rev-vdW-DF2 run on solid Ru(C5Me5)(C5H7N2) (C5H7N2 has SMILES Cc1cc(C)[n-]n1), molecular crystal, space group P212121, 4 formula units per primitive cell finished: mean r(Ru–N) = 2.183 Å, mean r(Ru–C) = 2.176 Å, shortest non-bonded N...H distance between molecules = 2.58 Å, shortest non-bonded C...H distance between molecules = 2.80 Å, smallest intermolecular H–H separation = 2.30 Å